crystal; symmetry; functional; density [g/cm³]; energy above competing phases [meV/atom]; cohesive energy [eV/atom]; states at Fermi level [per eV per atom]
Ta11WB6; Cm; r²SCAN; 15.36; 57; 7.94; 0.48